| crystal | case | method | remark | result |
|---|---|---|---|---|
| β-phase Si₃N₄(0001) covered by 6.0 OH and 6.0 NH per nm² | (cyclopentadienyl)trimethoxohafnium adsorbed, cell footprint 1.50 nm², gas pressure set to 10 Pa | transition-state theory on ωB97M-V//r2SCAN+rVV10 | not checked against measurements; the slab has a lower form | base-10 logarithm of the equilibrium fractional coverage of the intact adsorbate at 250 °C, without reactions -5.8 |
| stack of MoS2, MoS2 and WS2 (bottom to top) in AbA BaB CbC stacking | anion positions in capital letters, lowest plane first, strained to remove the lattice mismatch | rev-vdW-DF2 | not checked against measurements | separation of the closest atomic planes of layers 1 and 2 (numbered bottom to top) 3.041 Å; separation of the closest atomic planes of layers 2 and 3 (numbered bottom to top) 3.033 Å |
| amorphous Hf₀.₅Zr₀.₅O₂/amorphous SiO₂ heterostructure | O atom (bonded to 2 Hf at 2.05 Å and 1 Zr at 2.15 Å; 1.4 Å into the amorphous Hf0.5Zr0.5O2 from the interface) in a stack | HSE06 ΔSCF | atoms' shifts narrowly missed their lab check; one small model of the interface | O 1s core-level shift with respect to the mean binding energy in the a-Hf₀.₅Zr₀.₅O₂ interior 0.32 eV |
| adsorbed Ag monomer on clean θ-TaN(0001) (Ta-terminated) | - | rev-vdW-DF2 | - | minimum adatom–Ta distance at the TS of the lowest-barrier hop 2.73 Å; hTS of the easiest hop (zero at the clean surface's outermost atom) 2.26 Å; Bader partial charge at the lowest-barrier hop's transition state -0.32 e; abs(μ_spin) on the adatom (Hirshfeld, easiest-hop saddle) 0.00 Bohr magnetons |
| reaction C2H4* → 2 CH2* on Ni-terminated δ-Ni2Si(100) (axes b < a < c) | - | harmonic transition-state theory on RPBE//rev-vdW-DF2 | - | decadic logarithm of the forward rate coefficient in s⁻¹ at 200 °C -8.3; decadic logarithm of the forward rate coefficient in s⁻¹ at 300 °C -4.8; decadic logarithm of the forward rate coefficient in s⁻¹ at 400 °C -2.3; log10 of the reverse rate constant in s⁻¹ at 300 °C, per site at unit coverages 5.1; log10 of the reactive sticking probability at 300 °C -14.4 |
| amorphous oxide with a metal composition of In:Ga:Zn = 2:1:1 | In atom (bonded to 6 O at 2.09 to 2.61 Å), melt-quench model no. 2, without defects | LAK on r2SCAN geometries | such values missed their lab check, which had only other elements; a learned potential made the glass | quadrupole coupling constant C_Q of ¹¹⁵In 156 MHz |
| gas-phase dissociative electron attachment e⁻ + GaCl2(Me-amd) → GaCl2 + Me-amd⁻ | Me-amd: N,N'-dimethylacetamidinato | ωB97M-V//ωB97X-D3(BJ) | not checked against measurements | thermodynamic energy threshold E_thr at 0 K 2.43 eV |
| intermediate in the aqueous cleavage of the Si-N bond of Si(OH)-NH at a corner of the cage Si4(NH)6, whose other corners bear H (a cluster model of silicon nitride) by OH⁻ | 3 further explicit waters, etchant at 1 mol/L, associative path; at this point: adduct | B3LYP-D4/C-PCM | - | Si–N(leaving group) distance 1.793 Å |